DFT results

formula, system, theory, remark, ΔEB(Hf 4f7/2) relative to the substrate line [eV], initial-state contribution to the Hf 4f7/2 core-level shift relative to the substrate peak [eV], final-state term of ΔEB(Hf 4f7/2) relative to the substrate peak [eV]
"hydroxylated monoclinic HfO2(-111), with 2.3 terminal OH and 2.3 bridging OH per nm²", "surface Hf atom (bonded to 6 O and H, and to C of the adsorbate; 1.8 Å below the adsorbate-free surface's top heavy atom) beside intact adsorbed AlMe2(OiPr), coverage 0.76 per nm²", r2SCAN ΔSCF on r2SCAN+rVV10 geometries, "its lab check passed, but had no case like this; less sure for a transition metal in a compound", 0.09, 0.07, 0.02